- Ta3Ag/ZrO2 interface: DFT-r2SCAN (remark: a learned potential made the glass) work function of the parted electrode 3.929 eV, unrelaxed work of separation 2.003 J/m²
- Ta3Sn/ZrO2 interface: DFT-r2SCAN (remark: a learned potential made the glass) work function of the parted electrode 4.246 eV, unrelaxed work of separation 1.542 J/m²
- largely disordered BeMo on amorphous ZrO2 with 2 O/nm² between them: DFT-r2SCAN (remark: a learned potential made the glass) work function of the parted electrode 4.391 eV, unrelaxed work of separation 2.800 J/m²
- hexagonal Ti2InN(0001)/trigonal SrMg2Bi2(0001): r2SCAN+rVV10 shortest distance across 2.90 Å, interface dipole 2.14 eV